DFT results

| compound | case | functional | remark | E(+2/+1) − Ev, m-HfO2 [eV] | E(+1/0) − Ev, m-HfO2 [eV] |
|---|---|---|---|---|---|
| vacant O site near the interface of (001)-oriented monoclinic HfO2 on amorphous SiO2 | 3.4 Å into the amorphous SiO2 from interface 1, at a site bonded to 2 Si | HISS | one site in one model; a metastable level in HSE06; the same calculation in HSE06 missed its lab check | 3.20 | 2.75 |